First-principles data

B3LYP gives BePbHgSe3 (space group Cm) a theoretical smallest direct gap of 2.463 eV.
DFT-r2SCAN predicts that Cs2S4SrZn2 (space group #12) has a theoretical smallest direct gap of 2.865 eV.